According to RPBE, B diffusion along the Σ7 (321)[-111] symmetric tilt grain boundary in bcc Mo (remark: the same calculation in r2SCAN missed its lab check) has a segregation energy relative to the most stable site in bulk Mo (negative = favourable) of -2.60 eV.